Simulation summary

* rhombohedral Ir₃Au [R-3m, No. 166], +2% biaxial strain in the (0001) plane: HSE06 lowest optical phonon at the zone centre (negative if imaginary) 63.46 cm⁻¹
* NbZr2 [P6/mmm]: HSE06 lowest optical phonon at the zone centre (negative if imaginary) 70.44 cm⁻¹